[PBEsol] Ge8Si5C3 (Cm, no. 8), V_C⁰ (site 1 of 3), supercell of 48 atoms: density of states within about 0.4 eV of the Fermi level = 0.206 states/eV per atom
[HSE03] Zr3PtN (Cmcm), neutral N vacancy, 30-atom cell: density of states within about 0.4 eV of the Fermi level = 0.486 states/eV per atom
[AM05] CoCuSn2 (P-6m2, no. 187): density of states within about 0.4 eV of the Fermi level = 0.734 states/eV per atom
[r2SCAN] Y4HfZrC6 (C2/m, no. 12): density of states within about 0.4 eV of the Fermi level = 0.602 states/eV per atom, energy of mixing from Y2ZrC3 and Y2HfC3 in the P-3m1 structure = 0.623 meV/atom
[HSE06] MgZr2Pt (P4mm), neutral Pt-on-Mg antisite, 32-atom cell: density of states within about 0.4 eV of the Fermi level = 0.427 states/eV per atom
[HSEsol] Ta4Rh3 (P6/mmm, no. 191): density of states within about 0.4 eV of the Fermi level = 0.572 states/eV per atom
[PBEsol+SOC] SrCaN4 (C2, no. 5): density of states within about 0.4 eV of the Fermi level = 0.443 states/eV per atom
[HSE06] Sr3Pd3Si (P-1), neutral Pd vacancy (next to 2 Pd), 28-atom cell: density of states within about 0.4 eV of the Fermi level = 0.411 states/eV per atom